DFT results

Q: What does DFT-PBEsol give for FeAlGe (P4/nmm) (remark: without LO-TO splitting)?
A: The highest-frequency Γ mode without LO–TO splitting is 361 cm⁻¹.

Task: estimate the DFT-r2SCAN result for the (010) facet of SrAg2InGa (Imm2) (6.7 Å thick film).
Answer: mean nearest-neighbour (NN) spacing 2.776 angstrom, extent of the slab's atomic coordinates along the surface normal 4.985 angstrom and closest atom–atom distance 2.553 angstrom

Task: estimate the r2SCAN+rVV10 result for Mn_{Ag} in Ag3NO3Se (R3c) (1 of 12 replaced) (remark: doubtful: the moment doesn't fit the electron count, so bands are partly filled on this k-mesh).
Answer: total spin moment per cell 5.036 Bohr magnetons and highest spin magnetic moment among all atomic sites 4.190 Bohr magnetons

Q: What does DFT-HSE06 give for In6Ga6As11P (Amm2)?
A: The bulk elastic modulus is 60 GPa.